Simulation summary

[r²SCAN+rVV10] chalcostibite-type CuSbSe2: mass per unit volume = 6.05 g/cm³, formation energy ΔEcp relative to the most competing phases = -10 meV per atom, cohesive energy = 3.32 eV per atom
[r²SCAN+rVV10] CuTe4Y5(310) surface (I4/m, #87): specific surface energy = 0.7 J/m^2